2H-WS2 (space group P63/mmc), interstitial Ta
functional: DD-RSH-CAM
nearest-neighbour Ta–S distance, charge state +2: 2.49 Å
nearest-neighbour Ta–S distance, charge state 0: 2.30 Å
nearest-neighbour Ta–S distance, charge state -1: 2.29 Å